Calculated properties

According to r2SCAN+D3(BJ), Mg substituting for Al in AgAlSSe in I212121 (1 in 8) has a substitution energy of 0.7 eV.

At the HSE06 level, W substituting for Ta in L12 TaCo3 in Pm-3m (1 in 8) shows a density of states within about 0.4 eV of the Fermi level of 0.426 states/eV per atom.

At the r2SCAN level, TiNb3MoNi in I4/mmm shows a calculated band gap of 0.0 eV.

According to PET-OMat-S+D3(BJ) (machine-learned potential), the neutral point defect V_P in SrCaZnPAs in Cmc2_1 (30-atom supercell, referenced to the pure elements) has a formation energy of 3.2 eV.

According to HSE06, InGaAlSb3(010) in Amm2 (film 8.7 angstroms in thickness) (remark: doubtful: it includes the strain energy of another functional's geometry) has a surface energy of 0.4 J/m².

At the PBEsol level, Fr2TlRhF6(110) in Fm-3m (film 13.1 angstroms in thickness) shows an electron affinity of 3.2 eV.

According to r2SCAN, the point defect Ga_Al in MgLa3Al2 in P4/mmm (on 1 of 8 sublattice sites) has a substitution energy of -0.4 eV.

According to r2SCAN, Zr4AuAg in P4/mmm has a volume of 21 Å³ per atom.

At the GAM level, Nb5In2 in C2/m shows a density of states within about 0.2 eV of the Fermi level of 0.950 states/eV per atom.

At the LDA level, HfWO4 in I4_1md (remark: doubtful: it includes the strain energy of another functional's geometry) shows a formation energy of -3.0 eV per atom.

At the r2SCAN+D3(BJ)-ATM level, a sheet of GeAsSe in C2/m (3L) shows a calculated band gap of 0.7 eV.

According to PBEsol, RuCo2Cu in P4/mmm has a density of states within about 0.4 eV of the Fermi level of 1.216 states/eV per atom, a spin polarisation near the Fermi level of -29.82 % and a largest spin moment on one atom of 1.691 μB.

At the r2SCAN level, the point defect Ge_Ga (site 3 of 4) in Ga4Al3N5P2 in Cm (on 1 of 8 sublattice sites) shows a calculated gap between filled and empty levels of 0.000 eV.

According to HSE06, the point defect Si_Al (12-fold site) in CoAl4 in I4/mmm (on 1 of 36 sublattice sites) (remark: doubtful) has a substitution energy of 0.5 eV.

According to HSE06+D3, a sheet of Sn2ZnO3 in Pmmn (1 layer) has a calculated smallest direct gap of 3.669 eV.

At the PBEsol level, the point defect P_As in a sheet of InAsS3 (on 1 of 4 sublattice sites) shows a calculated widest gap near the Fermi level of 0.848 eV and a calculated gap between filled and empty levels of 0.848 eV.

At the PBEsol level, the neutral point defect V_S (site 2 of 2) in ordered CdS0.6Se0.4 in Immm (30-atom supercell, referenced to the pure elements) shows a formation energy of 1.9 eV.

At the r2SCAN level, IrCo2Ag in R-3m shows a net magnetic moment of 1.0 μB per atom.

According to HSE06, the point defect Zr_Zn in wurtzite ZnO (on 1 of 18 sublattice sites) has a calculated widest gap near the Fermi level of 2.168 eV and a calculated gap between filled and empty levels of 0.000 eV. In the lab, undoped ZnO (wurtzite, P63mc) shows a band gap of 3.2 eV.

At the HSE12s level, TiVSn(001) in I4/mmm (film 7.1 angstroms in thickness) shows a work function of 4.3 eV.

At the rVV10 level, the neutral point defect V_Ge (site 6 of 6) in Sn2Ge6Se7Te in Pm (32-atom supercell, referenced to the pure elements) shows a formation energy of 1.5 eV.

According to r2SCAN, ZrTi5(10-10) in P-62m (film 8.9 angstroms in thickness) has a density of states within about 0.2 eV of the Fermi level of 1.174 states/eV per atom.

According to HSE06, the neutral point defect V_Pb in YbCuPbSe3 in Cmcm (36-atom supercell, referenced to the pure elements) (remark: doubtful: it includes the strain energy of another functional's geometry) has a formation energy of 2.8 eV.

According to optB88-vdW, a sheet of ZrPt2Se5Te in Cm (1 layer) (remark: doubtful) has an ionization potential of 5.2 eV.